Calculated properties

| Formula | System | Method | Remark | Ns↑ − Ns↓ in the atom's PAW sphere [electrons] | p-projected spin density integrated over the atomic PAW sphere [electrons] | d-orbital spin population in the atom's PAW sphere [electrons] |
|---|---|---|---|---|---|---|
| amorphous oxide of In and Zn in the atomic ratio 1:5 | Zn atom (neighbours O at 1.91, 1.95 and 2.02 Å; nearest metal Zn at 2.66 Å; 2.32 Å from the defect) at an O vacancy (charge +1; the missing O was bonded to 1 In and 3 Zn; nearest metals Zn at 1.3 Å, Zn at 1.7 Å, Zn at 2.3 Å, In at 2.6 Å and Zn at 3.3 Å) | DFT (r2SCAN) | a learned potential made the glass; it may ionize in a larger cell; this form is never the stable one in HSE06 | 0.002 | 0.000 | 0.006 |
| a-InGaZnO (In:Ga:Zn = 4:1:1) | In atom (neighbours O at 2.05, 2.11, 2.14, 2.23 and 2.26 Å; nearest metal In at 3.14 Å; 2.35 Å from the defect) at an O vacancy (charge +1; the missing O was bonded to 4 In; nearest metals In at 2.2 Å, In at 2.2 Å, In at 2.3 Å, In at 2.7 Å and In at 3.8 Å) | LAK on r²SCAN geometries | a learned potential made the glass; it may ionize in a larger cell; this form is never the stable one in HSE06 | 0.011 | 0.007 | 0.005 |